Within r²SCAN+rVV10, KI$_{4}$Br [P$\bar{1}$] is found to have a V/N of 42.3 Å3/atom.
Within r2SCAN meta-GGA, ZnZr$_{6}$Mg [Pm$\bar{3}$] is found to have an average atomic basin volume of magnesium from Bader analysis of 6.6 Å³, an average atomic basin volume of zirconium from Bader analysis of 23.7 Å³ and an average atomic basin volume of zinc from Bader analysis of 24.4 Å³.
Within r2SCAN meta-GGA, Zr$_{4}$GdLa$_{3}$O$_{14}$ [R$\bar{3}$m] is found to have an occupation n_4f per Gd atom of 7.1, a centroid of the occupied Gd 4f PDOS (E$_{VBM}$ = 0) of -2.69 eV, an occupation n_4d per Zr atom of 1.7, a centroid of the occupied Zr 4d PDOS (E$_{VBM}$ = 0) of -2.76 eV, an occupation n_2p per O atom of 4.9 and a centroid of the occupied O 2p PDOS (E$_{VBM}$ = 0) of -1.73 eV.
V$_{2}$LaK$_{2}$CsO$_{8}$ [P2$_{1}$/m] was studied in r2SCAN meta-GGA, where its m$_{h}$* along b equals 7.8 m_0, its effective hole mass along a direction 4° from the a axis equals 10 m_0 and its valence-band hole effective mass at an angle of 4° to the reciprocal axis c* equals 27 m_0.
Within r2SCAN meta-GGA, Rb2Na2CmO4 [C2/m] is found to have an average atomic basin volume of rubidium from Bader analysis of 27.7 Å³, an average atomic basin volume of sodium from Bader analysis of 9.4 Å³, an average Bader volume of Cm of 16.7 Å³ and an average atomic basin volume of oxygen from Bader analysis of 18.3 Å³.
TiLiCsSe$_{3}$ [Cmcm] was studied in r²SCAN+rVV10, where its splitting of the top two valence bands equals 0.04 eV.
Ni$_{4}$As$_{3}$Se$_{5}$ [R3] was studied in r2SCAN meta-GGA, where its mean Bader effective charge Q$_{B}$ of Ni equals 0.37 e, its mean Bader effective charge Q$_{B}$ of As equals 0.09 e and its mean Bader effective charge Q$_{B}$ of Se equals -0.35 e.
PdHf$_{2}$H$_{2}$ [I4/mmm] was studied in r2SCAN meta-GGA, where its elastic modulus c$_{11}$ equals 178 GPa, its elastic modulus c$_{12}$ equals 123 GPa, its elastic modulus c$_{13}$ equals 152 GPa, its elastic modulus c$_{33}$ equals 202 GPa, its elastic modulus c$_{44}$ equals 60.5 GPa and its elastic modulus c$_{66}$ equals 24.0 GPa.
Ti$_{7}$Br$_{16}$ [P2$_{1}$/c] was studied in r²SCAN+U+rVV10, where its average atomic basin volume of titanium from Bader analysis equals 11.8 Å³ and its average atomic basin volume of bromine from Bader analysis equals 34.1 Å³.
Within r²SCAN+rVV10, PuY$_{2}$Tl$_{3}$Te$_{6}$ [C2/m] is found to have a total magnetic moment per atom of 0.00 μB per atom.
Na2PaPuS4 [P2/m] was studied in r2SCAN meta-GGA, where its average atomic basin volume of sodium from Bader analysis equals 9.4 Å³, its average atomic basin volume of protactinium from Bader analysis equals 20.9 Å³, its average atomic basin volume of plutonium from Bader analysis equals 21.1 Å³ and its average atomic basin volume of sulfur from Bader analysis equals 31.8 Å³.
PuLaBa$_{2}$O$_{6}$ [P2$_{1}$/c] was studied in r²SCAN+U, where its occupation n_6d per Pu atom equals 1.7, its centroid of the occupied Pu 6d PDOS (E$_{VBM}$ = 0) equals -2.83 eV, its occupation n_5f per Pu atom equals 4.6, its centroid of the occupied Pu 5f PDOS (E$_{VBM}$ = 0) equals -1.40 eV, its occupation n_2p per O atom equals 4.9 and its centroid of the occupied O 2p PDOS (E$_{VBM}$ = 0) equals -1.86 eV.
Within r²SCAN+U+rVV10, WMo2Cl12 [P-31m] is found to have an E$_{form}$ of -1.12 eV per atom.
La5Mg4Al [P4/mmm] was studied in r2SCAN meta-GGA, where its d ln M/d ln V equals 3.22 and its bulk modulus (K) equals 35.7 GPa.
Hf2In5 [P4/mbm] was studied in r2SCAN meta-GGA, where its mean interband ε″ (800–2500 nm) equals 38.
Within r²SCAN+U, FeCuPb$_{2}$Sr$_{2}$O$_{6}$ [Pmc2$_{1}$] is found to have an unsigned on-site spin magnetic moment (Fe, w/ SOC) of 3.85 Bohr magnetons.